Computed values

Calculations on the cleavage of the Si–N bond of Si(OH)$_{2}$-NH in cyclic Si(OH)$_{2}$NH(SiH$_{2}$NH), a cluster model for silicon nitride, by aqueous HF$_{2}$⁻ (3 additional explicit waters, etchant concentration 1 mol/L, direct mechanism with no adduct formation, alternative to the lowest-energy path located) with r²SCAN-D4/SMD//B3LYP-D4 (remark: this method missed its lab check; ωB97M-V's Si-N barriers are far below those from measured etch rates) yield a Δ‡G at 25 °C (greatest increase from the reactants or any preceding local minimum) of 34.0 kJ/mol.

Calculations on the reaction TiCpCl2* → TiCl2* + (Cp)* on Si-terminated C54-TiSi2(111) with RPBE//rev-vdW-DF2 (remark: the saddle is mainly another motion than the bond's breaking) yield a transition-state energy relative to the adsorbed reactant of 1.10 eV.

With r²SCAN, we obtain for Mo substituting for Si at the coincidence interface of tetragonal MoSi2(110) with Si-terminated 3C-SiC(111) (one antisite atom per 0.71 nm², 4:9 coincidence of surface cells, 0.1° rotation, SiC strained by -2% and -2.3%) (remark: not checked against measurements; an idealized interface, with no sites tried inside the SiC) a min E$_{seg}$ vs. substitutional solute in bulk MoSi$_{2}$ (E$_{seg}$ < 0: segregation favored) of -3.50 eV.

Calculations on the gas-phase reaction NbCl4(NiPr2) → NbCl4 + NiPr2 with a collision-limit estimate on r²SCAN-D4//PBE0-D3(BJ) (remark: not checked against measurements) yield a common logarithm of an upper bound on the high-pressure-limit rate constant in s⁻¹ at 200 °C of -5.9, a common logarithm of an upper bound on the high-pressure-limit rate constant in s⁻¹ at 300 °C of -1.3 and a common logarithm of an upper bound on the high-pressure-limit rate constant in s⁻¹ at 400 °C of 1.9.